Computed values

We ran r2SCAN meta-GGA on aluminum diffusing by the vacancy mechanism in cubic TiN [Fm-3m] (substitutional on the Ti site, paired with V_Ti) (remark: this method missed its lab check) and found that its extrinsic diffusion activation energy (fixed vacancy concentration) is 3.68 eV.

We ran LAK on r²SCAN geometries on an H atom (neighbours Zn at 1.73 Å (which has 4 O); nearest O at 2.21 and 2.54 Å) at interstitial H (charge 0; as H on metal; nearest metals Zn at 1.7 Å, In at 2.7 Å, In at 2.7 Å, In at 2.8 Å and In at 3.0 Å) in non-crystalline In–Ga–Zn oxide with [In]:[Ga]:[Zn] = 4:1:1 (remark: a learned potential made the glass; this form is never the stable one in HSE06) and found that its s-orbital spin population in the atom's PAW sphere is 0.216 electrons.

When the gas-phase ion-pair formation e⁻ + CHFCl → CHCl⁺ + F⁻ + e⁻ is calculated with r²SCAN-D4//ωB97X-D3(BJ) (remark: not checked against measurements), the thermodynamic threshold energy at 0 K is 10.78 eV.

We ran PBEsol on r²SCAN geometries on the Nb vacancy at the (112) coherent twin boundary in cubic Nb [Im-3m] (after in-plane rigid-body translation from the ideal configuration) (remark: not checked against measurements) and found that its ΔE_seg (site adjacent to the fault plane, nearest position, negative = segregation favored) is -0.144 eV and its E_seg at the most stable site near the fault, negative for binding is -0.329 eV.

When Zn at the Σ5 (210)[001] symmetric tilt grain boundary in fcc Rh (substituting for Rh, 1.24 solute atoms per nm²) is calculated with PBEsol + Landauer transport (remark: the same calculation in r2SCAN missed its lab check on pure metals' clean boundaries; may not be converged), the excess specific resistance relative to the clean boundary is 0.069 fΩ m², the Sharvin-corrected specific resistance is 0.387 fΩ m², the average reflection probability R is 47.5 % and the conductance per area from the Landauer formula is 1.229 ×10¹⁵ S/m².

We ran rev-vdW-DF2 on CH3NCH2* dissociation to CH3NCH* + H* on the HfN(100) surface exposing both Hf and N (remark: this method missed its lab check; the program warned about an electronic state) and found that its forward activation barrier from the adsorbed reactant is 0.70 eV and its apparent activation barrier, referenced to the gas-phase reactant is -1.27 eV.

We ran r2SCAN meta-GGA on an O atom (bonded to 1 Ga and 2 Zn at 1.78 to 1.93 Å) in non-crystalline InGaZnO4 formed by cooling at 270 kelvin per picosecond (pristine structure from quench run 1) (remark: such values missed their lab check; a learned potential made the glass) and found that its ¹⁷O quadrupole coupling C_Q (eQV_zz/h) is 5.30 MHz and its quadrupolar asymmetry parameter ηQ is 0.66.

We ran rev-vdW-DF2 on a 3-layer stack of MoSi2N4 in AbBcBbA CaAbAaC AbBcBbA stacking (stacking notation starts at the bottom, capitals mark anions) (remark: not checked against measurements) and found that its ΔV (electrostatic potential averaged over atomic sites, layer 2 − layer 1, counted from the bottom) is -128.3 mV and its ΔV (electrostatic potential averaged over atomic sites, layer 3 − layer 2, counted from the bottom) is 128.3 mV.

We ran r2SCAN meta-GGA on the Σ9 (221)[1-10] symmetric tilt grain boundary in bcc Mo and found that its r_max of interstitial sites (site centre to nearest nucleus) is 2.11 Å.

When MoCl5 adsorbed on a full inhibitor layer of HCOOH (bound by HCOOH + NH2* → CHO2* + NH3; 4.3 per nm²), less one molecule per cell, on a-Si3N4 surface bearing 4.3 NH2 groups and 4.3 NH groups per nm² (1.16 nm² slab cell, gas phase at 10 Pa) is calculated with transition-state theory on optB88-vdW//r²SCAN+rVV10 (remark: not checked against measurements; one patch of a glass that a learned potential made; the slab has a lower form; with estimated vibrations), the log10 θeq of the intact molecule at 400 °C, neglecting reactions is -3.5.

We ran CCSD(T)//ωB97X-D3(BJ) on the Cr⁻ + PF3 channel in DEA to Cr(PF3) in the gas phase (remark: not checked against measurements) and found that its thermodynamic threshold energy at 0 K is -0.59 eV.

When 3C-SiC (F-43m) with Sb on 6.25% of the Si sites (3.0×10²¹ cm⁻³) (periodic array of neutral dopants, at the undoped r2SCAN lattice, no spin-orbit coupling) is calculated with HSE06 on r²SCAN geometries (remark: not checked against measurements), the v_doped/v_undoped (band velocity at the Fermi surface, supercell folding corrected) is 1.01, the fraction of spectral weight remaining in the unfolded band at the Fermi surface (FS) is 99 %, the relative Sb weight in the band's Fermi-surface states is 14 % and the band weight on replaced host atom (undoped, at FS) is 4.7 %.

We ran HSE06-D3(BJ)//r²SCAN+rVV10 on the reaction Hf* + 4 Cl* + CO(g) → Hf vacancy + HfCl4(CO)(g) at a top Hf atom (originally bonded to 4 O and 3 Cl) on chlorinated monoclinic HfO2(-111), with 9.2 Cl per nm² (1.31 nm² cell) (remark: not checked against measurements; includes the strain of a crowded layer; may include a rearrangement of the surface) and found that its overall reaction energy per atom removed is 1.58 eV.

We ran r²SCAN-D4//ωB97X-D3(BJ) on the gas-phase dissociative ionization e⁻ + SF4 → SF3⁺ + F + 2 e⁻ (remark: not checked against measurements) and found that its thermodynamic threshold energy at 0 K is 12.47 eV.

When gaseous RhCl2(OH) (name: dichloro(hydroxo)rhodium) is calculated with ωB97X-D3(BJ) (remark: a ground state's spin is unsure), the zero-point vibrational energy is 0.445 eV, the harmonic frequency of the softest vibrational mode is 99 1/cm and the largest harmonic wavenumber is 3803 1/cm.

When D022 Al3Nb [I4/mmm] (tetragonal D0_22-ordered, space group I4/mmm (No. 139)) is calculated with r2SCAN meta-GGA (remark: not checked against measurements), the (ħω_p,a)² is 2.52 eV² and the (ħω_p,c)² is 2.96 eV².

When V_O defect in amorphous In-Ga-Zn oxide, In/Ga/Zn = 1/3/6 (154-atom supercell, sample 1) is calculated with HSE06 (relaxed in HSE06) (remark: a learned potential made the glass; not checked against measurements), the long-range migration barrier from the lowest-energy site, charge state +2 is 1.77 eV.

When the reaction Si-O + NH3 → Si-NH2 + H-O of one molecule with one Si-O bond in SiO2 in the amorphous state (one bond chosen as representative, 1.63 Å long, coordination 4 O at the attacked Si and 2 Si at the leaving O, angle at that O 126°) is calculated with rev-vdW-DF2 on r²SCAN+rVV10 geometries (remark: barely checked against measurements; a learned potential made the glass; other bonds change too; probably about 0.2 eV too low, to judge by coupled cluster on molecules; includes the molecule's move from another atom, where it may react more easily), the activation energy relative to the molecule's lowest-energy state next to the bond is 1.72 eV.

When the reaction Al-O + H2O → Al-OH + H-O of one molecule with one Al-O bond in amorphous MgAl2O4 (at one 1.78 Å bond picked as typical, with the attacked Al bonded to 4 O, and the leaving O to 3 Al at angles of 112° and 117° to the bond) is calculated with rev-vdW-DF2 on r²SCAN+rVV10 geometries (remark: not checked against measurements; a learned potential made the glass; other bonds change too; the search is unsure in glasses with a metal), the energy of the pre-reaction complex relative to the gas-phase molecule and the bare glass is 0.26 eV.

When the aqueous cleavage of the Sn-O bond of Sn(OH)3-OSn(OH)3 (a cluster model of SnO2) by two HF (3 further explicit waters, etchant at 1 mol/L, its parts already together, a path on which the metal first binds the new group) is calculated with ωB97M-V/C-PCM//B3LYP-D4 (remark: this method missed its lab check; the change with temperature is unreliable; the metal has fewer neighbors than in many solids, so may react far more easily than its film; the metal may hold too few waters; ωB97M-V's barriers on metals are below measured ones; forms with a further bridge, which can be much lower, were left out), the common logarithm of the transition-state theory (TST) rate per bond per second with 1 molar pre-associated etchant at 80 °C is 1.7.

When the gas-phase EI fragmentation CCl2I2 + e⁻ → [CCl2I]⁺ + I + 2e⁻ is calculated with CCSD(T)//ωB97X-D3(BJ), the thermodynamic threshold energy at 0 K is 9.42 eV.

When the point defect F_i in monoclinic B4C [Cm] is calculated with HSE06 hybrid DFT, the nearest-neighbour F–B distance, charge state +1 is 1.37 Å and the nearest-neighbour F–B distance, charge state -1 is 1.38 Å.

When a Ga atom (with a share of the trapped electrons; neighbours O at 1.84, 1.86 and 1.99 Å; nearest metal Ga at 2.47 Å; 1.64 Å from the defect) at an O vacancy (charge 0; the missing O was bonded to 3 Ga; nearest metals Ga at 1.6 Å, Ga at 1.6 Å, Ga at 2.4 Å, Ga at 3.2 Å and Zn at 3.4 Å) in non-crystalline In–Ga–Zn oxide with [In]:[Ga]:[Zn] = 1:2:1 is calculated with HSE06 on r²SCAN geometries (remark: such values missed their lab check; a learned potential made the glass), the NQCC C_Q for Ga-71 is 24.3 MHz and the quadrupolar asymmetry parameter ηQ is 0.50.

We ran PBE0-D3(BJ)//ωB97X-D3(BJ) on gaseous InHF (name: fluorohydridoindium) (remark: not checked against measurements) and found that its ionisation energy (vertical) is 8.79 eV, its adiabatic ionisation energy is 7.72 eV, its vertical EA is 1.55 eV, its AEA is 1.91 eV and its anion vertical electron detachment energy (VEDE) is 2.12 eV.

When an O atom (bonded to 2 In, 1 Ga and 1 Zn; 3.09 Å from the defect) at interstitial H (charge -1; as H on metal; nearest metals In at 1.7 Å, Zn at 2.4 Å, Zn at 2.4 Å, Zn at 2.5 Å and In at 2.8 Å) in non-crystalline In–Ga–Zn oxide with [In]:[Ga]:[Zn] = 3:1:2 is calculated with LAK on r²SCAN geometries (remark: such values missed their lab check; a learned potential made the glass; usually not the lowest form at this charge), the ¹⁷O quadrupole coupling C_Q (eQV_zz/h) is -2.33 MHz.

When the aqueous cleavage of the Si-O bond of Si(OH)2-O in the ring Si(OH)2O(Si(OH)2O)3 (a cluster model of SiO2) by HF2⁻ (3 further explicit waters, etchant at 1 mol/L, associative path) is calculated with B3LYP-D4/C-PCM (remark: this method missed its lab check), the G(top) − G(bottom) at 25 °C for the two points that set the ωB97M-V barrier is 62.5 kJ/mol.

When the polar Pca2₁ phase of Hf0.5Zr0.5O2 with 12.5 cat.% Ga and compensating vacancies on 3.12% of O sites (zero stress, single Hf14Zr14Ga4O62 SQS, single domain, axis 1 ∥ long axis, axis 3 ∥ P (fluorite reference)) is calculated with r2SCAN meta-GGA (remark: not checked against measurements; the polar phase is strongly distorted), the elastic stiffness constant C44 is 70 GPa, the elastic stiffness constant C55 is 51 GPa and the elastic stiffness constant C66 is 80 GPa.

When O vacancy with 2 added F atoms near the amorphous HfO2/amorphous In3GaZn2O8 interface (at a depth of 2.9 Å in amorphous In3GaZn2O8 from interface 1) is calculated with r2SCAN meta-GGA (remark: one site in one model; not checked against measurements), the passivation energy gain relative to 2 free F atoms (positive = bound), for charge 0 both with and without the added atoms is 10.13 eV.

When the third intermediate in the aqueous cleavage of the Si-N bond of Si(NH2)2F-NHSiH3 (a cluster model of silicon nitride) by H2O2 (keeping its O-O bond) (3 further explicit waters, etchant at 1 mol/L, associative path; at this point: adduct) is calculated with B3LYP-D4/C-PCM, the internuclear distance of the scissile Si–N bond to the leaving group is 1.744 Å, the new-bond length d(Si–O) is 1.687 Å and the angle subtended at the central atom by the added group and the leaving group is 118 deg.

When the reaction Si-O + HCl → Si-Cl + H-O of one molecule with one Si-O bond in Si32P4O74 supercell representing PSG with Si/P = 8 (post-reaction structure for a 1.62 Å scissile bond chosen as representative, where the attacked silicon had 4 O ligands and the leaving oxygen bound 2 Si at 141° to the bond) is calculated with r²SCAN+rVV10 (remark: the glass is a bond-switching model; other bonds change too), the Bader atomic charge Q of the attacked silicon centre is 3.19 e, the leaving O Bader charge is -1.50 e, the Bader charge of the molecule-derived Cl is -0.75 e and the QTAIM charge of the transferred H atom is 0.70 e.

When the reaction Hf* + 4 F* + Al(CH3)3(g) → HfF3(CH3)(g) + AlF(CH3)2(g) at the added Hf atom (originally bonded to 6 F) on HfF4(100) with one added HfF4 unit (simulation cell with a 1.52 nm² cross-section parallel to the surface) is calculated with RPBE//r²SCAN+rVV10 (remark: r2SCAN+rVV10 missed its lab check on which materials etch), the overall reaction energy per atom removed is 0.02 eV.

When Hhfac adsorbed on Cu(111) (Hhfac: hexafluoroacetylacetone (enol)) is calculated with RPBE//rev-vdW-DF2 (remark: the same calculation in rev-vdW-DF2 missed its lab check), the adsorption energy ΔE_ads (exothermic negative) is 0.35 eV and the reaction energy of formation from gaseous H2O, CH4, HF and H2 is 11.68 eV.